Simulation summary

## Ti₃S₄ (space group C2/m, monoclinic)
r²SCAN results
μ0M: 0.12 T
spin polarization at EF: 34 %

## Li₄BaCu₃F₁₂ (space group Im-3, cubic)
r²SCAN results
μ0M: 0.16 T

## C₃₂H₂₈N₄NiO₈ (space group P-1, triclinic)
r²SCAN+rVV10 results
μ0M: 0.033 T

## VFe₆Si (space group P4/mmm, tetragonal)
r²SCAN results
μ0M: 1.51 T
spin polarization at EF: -51 %